Calculated properties

## As1 Sb4 Te7 in P-3m1, #164, phosphorus dopant on an arsenic site (PAs), 1 of 4 replaced
HISS results
density of electronic states g(E) within roughly 0.4 eV on either side of the Fermi level: 0.334 states/eV per atom

## C1 Cr1 Mn2 in Cmcm, #63, neutral interstitial oxygen (O_{i}), 24-atom supercell
HSE06 results
density of electronic states g(E) within roughly 0.4 eV on either side of the Fermi level: 0.553 states/eV per atom

## Ga1 Mo1 Ni14 in P4/mmm, #123, neutral interstitial hydrogen (H_{i}), 32-atom supercell
GAM results
density of electronic states g(E) within roughly 0.4 eV on either side of the Fermi level: 1.242 states/eV per atom
near-E_F spin polarization: -53.03 %
net spin magnetic moment per cell: 9.803 μ_B
maximum site-projected spin moment: 0.808 μ_B

## VNi5In in P4/mmm, Zn substituting for Ni (10-fold site), 1 in 20
r²SCAN results
density of electronic states g(E) within roughly 0.4 eV on either side of the Fermi level: 0.731 states/eV per atom